Relaxed structures from a DFT study of Al(C2H5)3 adsorbed on Al-terminated Al3Ti(110) precovered with 7.1 Br per nm²

They can include metastable forms and reference structures, such as a clean host or a free molecule. Learned potentials proposed many of the starting structures, and made any amorphous part.

A slab (Al67Br10C6H15Ti18), relaxed in rev-vdW-DF2 with the first 48 atoms held:
116
Lattice="10.842 0 0 -2.7105 12.9145 0 0 0 27.5" pbc="T T F"
Al 1.355 2.152 6
Al 4.066 2.152 6
Al 6.776 2.152 6
Al 9.487 2.152 6
Al -1.355 6.457 6
Al 1.355 6.457 6
Al 4.066 6.457 6
Al 6.776 6.457 6
Al -1.355 10.762 6
Al 1.355 10.762 6
Al 4.066 10.762 6
Al 6.776 10.762 6
Al 0 0 7.355
Ti 2.711 0 7.355
Al 5.421 0 7.355
Ti 8.132 0 7.355
Ti 0 4.305 7.355
Al 2.71 4.305 7.355
Ti 5.421 4.305 7.355
Al 8.132 4.305 7.355
Al 0 8.61 7.355
Ti 2.711 8.61 7.355
Al 5.421 8.61 7.355
Ti 8.131 8.61 7.355
Al 1.355 2.152 8.71
Al 4.066 2.152 8.71
Al 6.776 2.152 8.71
Al 9.487 2.152 8.71
Al -1.355 6.457 8.71
Al 1.355 6.457 8.71
Al 4.066 6.457 8.71
Al 6.776 6.457 8.71
Al -1.355 10.762 8.71
Al 1.355 10.762 8.71
Al 4.066 10.762 8.71
Al 6.776 10.762 8.71
Ti 0 0 10.066
Al 2.711 0 10.066
Ti 5.421 0 10.066
Al 8.132 0 10.066
Al 0 4.305 10.066
Ti 2.71 4.305 10.066
Al 5.421 4.305 10.066
Ti 8.132 4.305 10.066
Ti 0 8.61 10.066
Al 2.711 8.61 10.066
Ti 5.421 8.61 10.066
Al 8.131 8.61 10.066
Al 1.374 2.142 11.419
Al 4.088 2.171 11.357
Al 6.762 2.167 11.418
Al 9.489 2.152 11.361
Al 1.338 6.413 11.423
Al 4.044 6.44 11.382
Al 6.772 6.467 11.39
Al -1.337 10.769 11.377
Al 1.351 10.752 11.379
Al 4.038 10.76 11.38
Al 6.78 10.778 11.432
Al 9.474 6.457 11.517
Ti 8.139 0.004 12.72
Ti 0.015 4.279 12.749
Ti 8.131 8.632 12.74
Ti 2.716 0.017 12.803
Al 8.12 4.225 12.845
Ti 5.441 4.317 12.809
Ti 2.71 8.579 12.802
Al 2.712 4.318 12.861
Al 0.008 8.597 12.9
Al 5.436 0 12.954
Al 5.439 8.645 12.966
Al 8.117 12.904 12.952
Al 3.997 2.097 13.957
Al 9.567 2.156 14.033
Al -1.454 10.679 13.976
Al 1.372 10.766 13.984
Al 4.157 10.853 14.001
Al 6.893 2.062 14.143
Al 4.18 6.458 14.073
Al 6.874 6.481 14.07
Al 1.365 2.208 14.212
Al 1.471 6.511 14.154
Al 6.762 10.759 14.245
Br -0.425 5.394 15.179
Al 8.912 7.958 15.184
Br 5.253 3.289 15.692
Br 2.831 9.649 15.716
Br -0.129 11.91 15.676
Br 8.559 2.171 16.235
Br 3.003 6.109 16.229
Br 7.159 6.557 16.529
Br 1.545 2.331 16.559
Br 7.027 11.04 16.64
H 3.652 12.387 16.674
Br -0.584 8.528 16.985
H 4.792 8.735 17.639
C 3.716 12.454 17.779
H 4.334 0.217 18.044
H 6.825 0.552 17.975
H 1.836 11.373 18.178
C 2.312 12.342 18.399
Al 5.047 11.163 18.541
C 4.703 9.198 18.64
H 2.502 9.105 18.717
H 10.11 0.494 18.758
H 5.549 8.775 19.215
C 3.379 8.766 19.294
H 3.293 7.67 19.389
H 2.346 12.43 19.497
H 8.688 1.141 19.59
C 9.515 0.418 19.682
C 6.288 11.905 19.907
H 7.135 11.206 20.03
H 3.267 9.183 20.308
H 10.157 0.77 20.507
H 5.737 11.855 20.869

A slab (Al67Br10C6H15Ti18), relaxed in rev-vdW-DF2 with the first 48 atoms held:
116
Lattice="10.842 0 0 -2.7105 12.9145 0 0 0 27.5" pbc="T T F"
Al 1.355 2.152 6
Al 4.066 2.152 6
Al 6.776 2.152 6
Al 9.487 2.152 6
Al -1.355 6.457 6
Al 1.355 6.457 6
Al 4.066 6.457 6
Al 6.776 6.457 6
Al -1.355 10.762 6
Al 1.355 10.762 6
Al 4.066 10.762 6
Al 6.776 10.762 6
Al 0 0 7.355
Ti 2.711 0 7.355
Al 5.421 0 7.355
Ti 8.132 0 7.355
Ti 0 4.305 7.355
Al 2.71 4.305 7.355
Ti 5.421 4.305 7.355
Al 8.132 4.305 7.355
Al 0 8.61 7.355
Ti 2.711 8.61 7.355
Al 5.421 8.61 7.355
Ti 8.131 8.61 7.355
Al 1.355 2.152 8.71
Al 4.066 2.152 8.71
Al 6.776 2.152 8.71
Al 9.487 2.152 8.71
Al -1.355 6.457 8.71
Al 1.355 6.457 8.71
Al 4.066 6.457 8.71
Al 6.776 6.457 8.71
Al -1.355 10.762 8.71
Al 1.355 10.762 8.71
Al 4.066 10.762 8.71
Al 6.776 10.762 8.71
Ti 0 0 10.066
Al 2.711 0 10.066
Ti 5.421 0 10.066
Al 8.132 0 10.066
Al 0 4.305 10.066
Ti 2.71 4.305 10.066
Al 5.421 4.305 10.066
Ti 8.132 4.305 10.066
Ti 0 8.61 10.066
Al 2.711 8.61 10.066
Ti 5.421 8.61 10.066
Al 8.131 8.61 10.066
Al 1.344 2.127 11.412
Al 4.076 2.131 11.425
Al 6.787 2.131 11.378
Al 9.474 2.129 11.385
Al 1.357 6.453 11.377
Al 4.077 6.455 11.376
Al -1.346 10.793 11.367
Al 1.359 10.764 11.389
Al 4.048 10.75 11.373
Al 6.776 10.788 11.418
Al -1.336 6.477 11.504
Al 6.772 6.478 11.508
Ti -0.009 4.297 12.705
Ti 5.436 4.298 12.708
Ti 8.142 8.651 12.723
Ti 2.699 0.019 12.81
Al 8.135 4.29 12.795
Ti 2.731 8.546 12.833
Ti 5.417 12.911 12.825
Al 5.402 0.018 12.944
Al 10.838 0.011 12.944
Al 0.038 8.635 12.877
Al 5.425 8.619 12.873
Al 2.718 4.241 12.959
Al 6.652 2.25 13.984
Al 9.609 2.246 14.015
Al -1.425 10.691 13.98
Al 1.372 10.779 14.008
Al 4.133 10.812 13.989
Al 1.332 6.377 14.065
Al 4.11 6.374 14.062
Al 1.379 2.178 14.181
Al 4.057 2.169 14.23
Al 6.788 10.704 14.209
Al -1.023 5.228 14.973
Al 6.466 5.241 14.966
Br 8.146 7.331 15.004
Br 8.095 1.081 15.641
Br -0.114 11.916 15.727
Br 2.827 9.591 15.759
Br 0.72 2.179 16.473
Br 0.64 6.343 16.495
Br 4.815 6.38 16.49
Br 4.537 2.093 16.556
Br 6.488 10.556 16.617
Br 8.134 4.492 16.749
H -1.063 9.319 16.922
C -1.148 9.183 18.017
H -1.427 8.122 18.151
H -1.651 12.67 18.21
H 1.018 8.8 18.295
H 9.409 0.238 18.509
H 0.543 10.494 18.532
H 6.287 7.831 18.567
C 0.213 9.452 18.681
Al 8.247 10.332 18.768
C -2.219 12.257 19.062
C 10.114 0.229 19.356
H 10.391 1.278 19.557
C 6.617 7.978 19.608
H 7.53 7.375 19.738
H 0.175 9.288 19.77
H 5.924 10.03 19.847
C 6.869 9.462 19.906
H -1.515 12.303 19.918
H 6.842 12.783 20.232
H 5.842 7.535 20.258
H 7.207 9.583 20.954

A slab (Al67Br10C6H15Ti18), relaxed in rev-vdW-DF2 with the first 48 atoms held:
116
Lattice="10.842 0 0 -2.7105 12.9145 0 0 0 27.5" pbc="T T F"
Al 1.355 2.152 6
Al 4.066 2.152 6
Al 6.776 2.152 6
Al 9.487 2.152 6
Al -1.355 6.457 6
Al 1.355 6.457 6
Al 4.066 6.457 6
Al 6.776 6.457 6
Al -1.355 10.762 6
Al 1.355 10.762 6
Al 4.066 10.762 6
Al 6.776 10.762 6
Al 0 0 7.355
Ti 2.711 0 7.355
Al 5.421 0 7.355
Ti 8.132 0 7.355
Ti 0 4.305 7.355
Al 2.71 4.305 7.355
Ti 5.421 4.305 7.355
Al 8.132 4.305 7.355
Al 0 8.61 7.355
Ti 2.711 8.61 7.355
Al 5.421 8.61 7.355
Ti 8.131 8.61 7.355
Al 1.355 2.152 8.71
Al 4.066 2.152 8.71
Al 6.776 2.152 8.71
Al 9.487 2.152 8.71
Al -1.355 6.457 8.71
Al 1.355 6.457 8.71
Al 4.066 6.457 8.71
Al 6.776 6.457 8.71
Al -1.355 10.762 8.71
Al 1.355 10.762 8.71
Al 4.066 10.762 8.71
Al 6.776 10.762 8.71
Ti 0 0 10.066
Al 2.711 0 10.066
Ti 5.421 0 10.066
Al 8.132 0 10.066
Al 0 4.305 10.066
Ti 2.71 4.305 10.066
Al 5.421 4.305 10.066
Ti 8.132 4.305 10.066
Ti 0 8.61 10.066
Al 2.711 8.61 10.066
Ti 5.421 8.61 10.066
Al 8.131 8.61 10.066
Al 1.341 2.127 11.413
Al 4.076 2.131 11.424
Al 6.787 2.133 11.379
Al 9.472 2.13 11.387
Al 1.355 6.454 11.38
Al 4.074 6.455 11.377
Al 4.049 10.747 11.378
Al -1.345 10.792 11.359
Al 1.36 10.76 11.392
Al 6.777 10.792 11.41
Al -1.337 6.475 11.504
Al 6.769 6.477 11.508
Ti -0.01 4.294 12.714
Ti 5.432 4.293 12.709
Ti 8.138 8.658 12.717
Ti 2.695 0.022 12.792
Ti 8.123 0 12.824
Al 8.132 4.289 12.796
Ti 2.726 8.547 12.841
Al 10.838 0.008 12.941
Al 0.033 8.639 12.869
Al 5.422 8.613 12.87
Al 5.394 0.017 12.958
Al 2.715 4.227 12.969
Al 6.645 2.246 13.986
Al 9.61 2.248 14.017
Al -1.427 10.697 13.985
Al 1.366 10.787 14.022
Al 4.125 10.816 13.989
Al 1.326 6.375 14.064
Al 4.108 6.363 14.061
Al 1.376 2.155 14.2
Al 4.05 2.152 14.24
Al 6.764 10.719 14.183
Al -1.035 5.248 14.968
Al 6.458 5.228 14.971
Br 8.139 7.339 14.995
Br 8.103 1.087 15.637
Br 2.869 9.47 15.688
Br -0.113 11.693 15.864
Br 0.727 2.119 16.49
Br 0.588 6.445 16.497
Br 4.831 6.404 16.49
Br 4.533 2.125 16.56
Br 6.999 10.657 16.584
Br 8.134 4.495 16.747
H 3.743 12.099 17.248
H 2.288 11.773 18.204
H 6.934 8.052 18.276
C 3.377 11.942 18.279
H 3.948 9.84 18.447
H 9.169 0.598 18.573
H -2.007 12.555 18.688
H 3.516 12.899 18.805
C 4.123 10.796 18.975
Al 6.076 11.052 19.226
C 6.797 8.13 19.367
C 6.795 12.892 19.425
C 0.192 0.062 19.568
H 5.741 7.89 19.573
H 0.554 1.098 19.681
H 8.238 9.734 19.663
H 7.404 7.331 19.827
C 7.174 9.528 19.875
H 3.693 10.639 19.984
H 9.022 0.433 20.311
H -2.164 12.412 20.444
H 7.097 9.553 20.981

A slab (Al67Br10C6H15Ti18), relaxed in rev-vdW-DF2 with the first 48 atoms held:
116
Lattice="10.842 0 0 -2.7105 12.9145 0 0 0 27.5" pbc="T T F"
Al 1.355 2.152 6
Al 4.066 2.152 6
Al 6.776 2.152 6
Al 9.487 2.152 6
Al -1.355 6.457 6
Al 1.355 6.457 6
Al 4.066 6.457 6
Al 6.776 6.457 6
Al -1.355 10.762 6
Al 1.355 10.762 6
Al 4.066 10.762 6
Al 6.776 10.762 6
Al 0 0 7.355
Ti 2.711 0 7.355
Al 5.421 0 7.355
Ti 8.132 0 7.355
Ti 0 4.305 7.355
Al 2.71 4.305 7.355
Ti 5.421 4.305 7.355
Al 8.132 4.305 7.355
Al 0 8.61 7.355
Ti 2.711 8.61 7.355
Al 5.421 8.61 7.355
Ti 8.131 8.61 7.355
Al 1.355 2.152 8.71
Al 4.066 2.152 8.71
Al 6.776 2.152 8.71
Al 9.487 2.152 8.71
Al -1.355 6.457 8.71
Al 1.355 6.457 8.71
Al 4.066 6.457 8.71
Al 6.776 6.457 8.71
Al -1.355 10.762 8.71
Al 1.355 10.762 8.71
Al 4.066 10.762 8.71
Al 6.776 10.762 8.71
Ti 0 0 10.066
Al 2.711 0 10.066
Ti 5.421 0 10.066
Al 8.132 0 10.066
Al 0 4.305 10.066
Ti 2.71 4.305 10.066
Al 5.421 4.305 10.066
Ti 8.132 4.305 10.066
Ti 0 8.61 10.066
Al 2.711 8.61 10.066
Ti 5.421 8.61 10.066
Al 8.131 8.61 10.066
Al 1.342 2.124 11.404
Al 4.074 2.133 11.42
Al 6.788 2.133 11.374
Al 9.474 2.128 11.398
Al 1.358 6.456 11.383
Al 4.077 6.457 11.38
Al 4.049 10.748 11.372
Al -1.345 10.791 11.356
Al 1.36 10.762 11.393
Al 6.777 10.793 11.422
Al -1.334 6.474 11.502
Al 6.772 6.478 11.508
Ti -0.002 4.295 12.715
Ti 5.434 4.299 12.715
Ti 8.143 8.656 12.716
Ti 2.7 0.015 12.794
Ti 8.123 0.003 12.819
Al 8.139 4.287 12.798
Ti 2.733 8.551 12.834
Al 10.838 0.006 12.929
Al 0.041 8.636 12.871
Al 5.427 8.619 12.873
Al 5.396 0.015 12.953
Al 2.721 4.25 12.977
Al 6.651 2.249 13.966
Al -1.426 10.691 13.974
Al 1.373 10.78 14.026
Al 4.134 10.818 13.986
Al 1.397 2.158 14.149
Al 9.619 2.24 14.055
Al 1.338 6.389 14.073
Al 4.114 6.381 14.07
Al 4.053 2.166 14.22
Al 6.778 10.71 14.221
Al 6.471 5.241 14.97
Al -1.031 5.264 14.959
Br 8.139 7.348 15.001
Br 8.036 1.058 15.633
Br 2.882 9.592 15.771
Br -0.144 11.742 15.827
Br 0.591 2.026 16.403
Br 0.592 6.45 16.496
Br 4.84 6.383 16.508
Br 4.528 2.115 16.596
Br 6.774 10.684 16.58
Br 8.163 4.487 16.735
H 2.245 4.166 17.989
H 1.679 12.342 18.396
H 1.998 0.384 18.58
H 5.892 4.388 18.751
C 2.324 3.945 19.07
Al 3.5 2.354 19.279
H 0.377 2.941 19.278
C 1.083 12.303 19.324
C 2.751 0.518 19.378
H 6.033 1.893 19.424
H 0.626 11.299 19.374
H 0.285 4.701 19.472
H 2.839 4.823 19.503
C 0.916 3.816 19.674
C 5.92 4.039 19.796
C 5.364 2.615 19.927
H 6.966 4.124 20.138
H 1.799 12.374 20.157
H 2.174 0.442 20.32
H 5.329 4.761 20.381
H 0.952 3.696 20.769
H 5.373 2.307 20.992

A slab (Al67Br10C6H15Ti18), relaxed in rev-vdW-DF2 with the first 48 atoms held:
116
Lattice="10.842 0 0 -2.7105 12.9145 0 0 0 27.5" pbc="T T F"
Al 1.355 2.152 6
Al 4.066 2.152 6
Al 6.776 2.152 6
Al 9.487 2.152 6
Al -1.355 6.457 6
Al 1.355 6.457 6
Al 4.066 6.457 6
Al 6.776 6.457 6
Al -1.355 10.762 6
Al 1.355 10.762 6
Al 4.066 10.762 6
Al 6.776 10.762 6
Al 0 0 7.355
Ti 2.71 0 7.355
Al 5.421 0 7.355
Ti 8.132 0 7.355
Ti 0 4.305 7.355
Al 2.71 4.305 7.355
Ti 5.421 4.305 7.355
Al 8.132 4.305 7.355
Al 0 8.61 7.355
Ti 2.71 8.61 7.355
Al 5.421 8.61 7.355
Ti 8.132 8.61 7.355
Al 1.355 2.152 8.71
Al 4.066 2.152 8.71
Al 6.776 2.152 8.71
Al 9.487 2.152 8.71
Al -1.355 6.457 8.71
Al 1.355 6.457 8.71
Al 4.066 6.457 8.71
Al 6.776 6.457 8.71
Al -1.355 10.762 8.71
Al 1.355 10.762 8.71
Al 4.066 10.762 8.71
Al 6.776 10.762 8.71
Ti 0 0 10.066
Al 2.71 0 10.066
Ti 5.421 0 10.066
Al 8.132 0 10.066
Al 0 4.305 10.066
Ti 2.71 4.305 10.066
Al 5.421 4.305 10.066
Ti 8.132 4.305 10.066
Ti 0 8.61 10.066
Al 2.71 8.61 10.066
Ti 5.421 8.61 10.066
Al 8.132 8.61 10.066
Al 1.342 2.128 11.416
Al 4.077 2.131 11.42
Al 6.788 2.132 11.381
Al 9.472 2.13 11.382
Al 1.355 6.454 11.38
Al 4.074 6.455 11.375
Al 4.049 10.747 11.378
Al -1.345 10.79 11.361
Al 1.36 10.76 11.391
Al 6.777 10.792 11.418
Al -1.336 6.475 11.505
Al 6.769 6.478 11.508
Ti -0.009 4.294 12.713
Ti 5.434 4.292 12.705
Ti 8.138 8.657 12.719
Ti 2.695 0.025 12.793
Ti 8.124 0 12.825
Al 8.134 4.29 12.793
Ti 2.727 8.546 12.841
Al 10.838 0.007 12.947
Al 0.033 8.639 12.867
Al 5.423 8.617 12.871
Al 5.394 0.018 12.961
Al 2.716 4.226 12.963
Al 6.644 2.244 13.994
Al 9.609 2.249 14
Al -1.431 10.698 13.984
Al 1.363 10.787 14.021
Al 4.124 10.82 13.989
Al 1.329 6.374 14.063
Al 4.113 6.36 14.056
Al 1.372 2.158 14.212
Al 4.047 2.152 14.228
Al 6.764 10.708 14.21
Al -1.028 5.245 14.969
Al 6.461 5.221 14.968
Br 8.142 7.335 14.996
Br 8.133 1.098 15.632
Br 2.871 9.454 15.676
Br -0.12 11.681 15.867
Br 0.812 2.161 16.519
Br 4.588 2.163 16.537
Br 0.598 6.445 16.496
Br 4.84 6.383 16.489
Br 6.881 10.66 16.623
Br 8.144 4.488 16.746
H 3.557 11.976 17.046
C 3.647 12.092 18.142
H 6.649 0.235 18.289
H 10.038 0.38 18.319
H 2.96 8.535 18.439
H 1.516 12.579 18.459
H 5.528 8.474 18.591
H 1.889 10.845 18.578
C 2.275 11.853 18.797
Al 5.125 10.977 18.89
C 9.64 0.424 19.345
H 8.764 1.094 19.32
C 4.915 9.044 19.315
C 3.507 8.434 19.392
H 3.525 7.358 19.635
H 7.463 11.304 19.91
H 2.324 11.939 19.895
C 6.562 11.941 19.86
H 10.407 0.92 19.963
H 2.89 8.927 20.159
H 5.43 8.896 20.283
H 6.209 12.012 20.909

A slab (Al66Br10Ti18), relaxed in rev-vdW-DF2 with the first 48 atoms held:
94
Lattice="10.842 0 0 -2.7105 12.9145 0 0 0 27.5" pbc="T T F"
Al 1.355 2.152 6
Al 4.066 2.152 6
Al 6.776 2.152 6
Al 9.487 2.152 6
Al -1.355 6.457 6
Al 1.355 6.457 6
Al 4.066 6.457 6
Al 6.776 6.457 6
Al -1.355 10.762 6
Al 1.355 10.762 6
Al 4.066 10.762 6
Al 6.776 10.762 6
Al 0 0 7.355
Ti 2.711 0 7.355
Al 5.421 0 7.355
Ti 8.132 0 7.355
Ti 0 4.305 7.355
Al 2.71 4.305 7.355
Ti 5.421 4.305 7.355
Al 8.132 4.305 7.355
Al 0 8.61 7.355
Ti 2.711 8.61 7.355
Al 5.421 8.61 7.355
Ti 8.131 8.61 7.355
Al 1.355 2.152 8.71
Al 4.066 2.152 8.71
Al 6.776 2.152 8.71
Al 9.487 2.152 8.71
Al -1.355 6.457 8.71
Al 1.355 6.457 8.71
Al 4.066 6.457 8.71
Al 6.776 6.457 8.71
Al -1.355 10.762 8.71
Al 1.355 10.762 8.71
Al 4.066 10.762 8.71
Al 6.776 10.762 8.71
Ti 0 0 10.066
Al 2.711 0 10.066
Ti 5.421 0 10.066
Al 8.132 0 10.066
Al 0 4.305 10.066
Ti 2.71 4.305 10.066
Al 5.421 4.305 10.066
Ti 8.132 4.305 10.066
Ti 0 8.61 10.066
Al 2.711 8.61 10.066
Ti 5.421 8.61 10.066
Al 8.131 8.61 10.066
Al 1.342 2.126 11.416
Al 4.075 2.131 11.424
Al 6.786 2.132 11.38
Al 9.472 2.131 11.382
Al 1.357 6.455 11.381
Al 4.075 6.456 11.378
Al 4.049 10.748 11.371
Al -1.345 10.791 11.357
Al 1.361 10.762 11.391
Al 6.776 10.792 11.421
Al -1.336 6.475 11.502
Al 6.77 6.477 11.507
Ti -0.007 4.295 12.715
Ti 5.431 4.296 12.712
Ti 8.142 8.654 12.715
Ti 2.695 0.019 12.794
Ti 8.122 0.002 12.818
Al 8.134 4.29 12.794
Ti 2.73 8.55 12.836
Al 10.837 0.006 12.941
Al 0.039 8.637 12.87
Al 5.425 8.62 12.869
Al 5.394 0.017 12.951
Al 2.716 4.229 12.978
Al 6.646 2.249 13.987
Al 9.605 2.244 14.007
Al -1.427 10.692 13.976
Al 1.366 10.785 14.024
Al 4.131 10.82 13.985
Al 1.334 6.382 14.068
Al 4.11 6.373 14.063
Al 4.048 2.149 14.237
Al 1.372 2.158 14.207
Al 6.777 10.705 14.219
Al 6.462 5.237 14.964
Al -1.033 5.255 14.96
Br 8.145 7.344 14.997
Br 8.099 1.075 15.63
Br 2.881 9.567 15.751
Br -0.143 11.713 15.849
Br 0.746 2.113 16.507
Br 0.593 6.441 16.499
Br 4.848 6.404 16.5
Br 4.556 2.069 16.557
Br 6.747 10.659 16.579
Br 8.14 4.49 16.739
